First-principles data

| compound | space group | case | theory | remark | E_m (Cu_i, lowest-barrier path, HSE06) [eV] |
|---|---|---|---|---|---|
| ZnMnTi2O6 | R3, No. 146 | - | a search for hops corrected in HSE06 (with a learned potential, which alone relaxed some or all structures) | - | 0.402 |
| double perovskite Ba2InTaO6 | - | - | HSE06 (on a learned potential's structures, which DFT didn't relax again where its forces were small, with any size correction from that potential's own relaxations, and in HSE06's lattice) | - | 1.037 |
| perovskite CaHfO3 | - | - | HSE06 (on a learned potential's structures, which DFT didn't relax again where its forces were small, with any size correction from that potential's own relaxations, and in HSE06's lattice) | - | 0.52 |
| MgTiN2 | R-3m, No. 166 | - | HSE06 (on a learned potential's structures, which DFT didn't relax again where its forces were small, with any size correction from that potential's own relaxations, and in HSE06's lattice) | here with no correction for the supercell's size | 0.912 |
| Gd2HfO5 | Cmcm, No. 63 | - | HSE06 (on a learned potential's structures, which DFT didn't relax again where its forces were small, with any size correction from that potential's own relaxations, and in HSE06's lattice) | - | 1.399 |
| Hf2SnO6 | C2/m, No. 12 | - | a search for hops corrected in HSE06 (with a learned potential, which alone relaxed some or all structures) | - | 0.164 |
| Sr2ZnN2 | I4/mmm, No. 139 | - | a search for hops corrected in HSE06 (with a learned potential, which alone relaxed some or all structures) | - | 1.265 |
| GeSiO4 | P3121 | ion: Cu, by: interstitial, directions: 1 | a search for hops corrected in HSE06 (with a learned potential, which alone relaxed some or all structures) | - | 0.107 |
| Mg2GeSiN4 | I-42m, No. 121 | ion: Cu, by: interstitial, directions: 1 | HSE06 (on a learned potential's structures, which DFT didn't relax again where its forces were small, with any size correction from that potential's own relaxations, and in HSE06's lattice) | here with no correction for the supercell's size | 1.519 |
| HfGeO4 | I41/a | ion: Cu, by: interstitial, directions: 1 | a search for hops corrected in HSE06 (with a learned potential, which alone relaxed some or all structures) | - | 0.832 |
| YMoO3 | Pnma, No. 62 | - | a search for hops corrected in HSE06 (with a learned potential, which alone relaxed some or all structures) | - | 0.391 |
| Mg2VO3 | I4/mmm, No. 139 | ion: Cu, by: interstitial, directions: 1 | HSE06 (on a learned potential's structures, which DFT didn't relax again where its forces were small, with any size correction from that potential's own relaxations, and in HSE06's lattice) | - | 0.237 |
| SrSiN2 | P2_1/c, No. 14 | - | a search for hops corrected in HSE06 (with a learned potential, which alone relaxed some or all structures) | - | 0.224 |
| ZnHfO3 | R-3c, No. 167 | - | HSE06 (on a learned potential's structures, which DFT didn't relax again where its forces were small, with any size correction from that potential's own relaxations, and in HSE06's lattice) | - | 0.225 |
| rock-salt CaO | Fm-3m, No. 225 | - | a search for hops corrected in HSE06 (with a learned potential, which alone relaxed some or all structures) | - | 0.134 |
| Cs3LaV2O8 | P-3m1 | - | a search for hops corrected in HSE06 (with a learned potential, which alone relaxed some or all structures) | - | 0.873 |
| hübnerite (MnWO4) | - | - | a search for hops corrected in HSE06 (with a learned potential, which alone relaxed some or all structures) | - | 0.212 |
| KNbTeO6 | P-31c, No. 163 | - | a search for hops corrected in HSE06 (with a learned potential, which alone relaxed some or all structures) | - | 0.372 |
| zircon-type TaBO4 | - | - | HSE06 (on a learned potential's structures, which DFT didn't relax again where its forces were small, with any size correction from that potential's own relaxations, and in HSE06's lattice) | - | 0.1 |
| geikielite (MgTiO3) | R-3, No. 148 | - | HSE06 (on a learned potential's structures, which DFT didn't relax again where its forces were small, with any size correction from that potential's own relaxations, and in HSE06's lattice) | - | 1.751 |
| NbV3O8 | Cm | - | HSE06 (on a learned potential's structures, which DFT didn't relax again where its forces were small, with any size correction from that potential's own relaxations, and in HSE06's lattice) | here with no correction for the supercell's size | 0.366 |
| YSc3O6 | P2_1/m, No. 11 | - | a search for hops corrected in HSE06 (with a learned potential, which alone relaxed some or all structures) | - | 1.057 |
| glaserite-type K3YV2O8 | - | - | a search for hops corrected in HSE06 (with a learned potential, which alone relaxed some or all structures) | - | 0.6 |
| Gd2GeO5 | P2_1/c, No. 14 | - | a search for hops corrected in HSE06 (with a learned potential, which alone relaxed some or all structures) | - | 0.598 |
| orthorhombic HoMnO3 | - | - | a search for hops corrected in HSE06 (with a learned potential, which alone relaxed some or all structures) | - | 1.098 |
| SrAl2O4 | P2_1/c, No. 14 | ion: Cu, by: interstitial, directions: 1 | a search for hops corrected in HSE06 (with a learned potential, which alone relaxed some or all structures) | - | 1.927 |
| SnVO4 | Cmmm, No. 65 | - | HSE06 (on a learned potential's structures, which DFT didn't relax again where its forces were small, with any size correction from that potential's own relaxations, and in HSE06's lattice) | here with no correction for the supercell's size | 0.359 |
| β-Al2TiO5 | Cmcm, No. 63 | - | a search for hops corrected in HSE06 (with a learned potential, which alone relaxed some or all structures) | - | 1.114 |
| CaC2-type BaO2 | - | - | a search for hops corrected in HSE06 (with a learned potential, which alone relaxed some or all structures) | - | 0.157 |
| MgV2O5 | Cmcm, No. 63 | - | a search for hops corrected in HSE06 (with a learned potential, which alone relaxed some or all structures) | - | 0.616 |
| Ho2Ge2O7 | Fd-3m | - | a search for hops corrected in HSE06 (with a learned potential, which alone relaxed some or all structures) | - | 2.089 |
| Ba3Mo2O7 | I4/mmm, No. 139 | - | a search for hops corrected in HSE06 (with a learned potential, which alone relaxed some or all structures) | - | 0.159 |